DFT results

Compound, System, Functional, Remark, Quadrupole coupling C_Q of ¹⁷O [MHz], Field-gradient asymmetry η
amorphous InGaZnO4 with a low mass density of 5.24 g cm⁻³, "O atom (bonded to 3 Ga; 3.68 Å from the defect) at an O vacancy (charge +2; the missing O was bonded to 1 Ga and 3 Zn; nearest metals Zn at 1.8 Å, Ga at 2.0 Å, Zn at 2.8 Å, Zn at 2.8 Å and In at 3.5 Å)", DFT (r2SCAN), such values missed their lab check; a learned potential made the glass; includes a lasting rearrangement of the glass, 6.15, 0.23